DFT results

SmZrF7 (space group P21) was studied in DFT (r2SCAN), where its electronic contribution to the dielectric constant equals 2.22, its ionic dielectric constant equals 5.21, its optical index n equals 1.49, its Δn equals 0.010, its R (below E_g) equals 0.039 and its high-frequency polarizability α_∞ equals 10.1 Å³ per formula unit.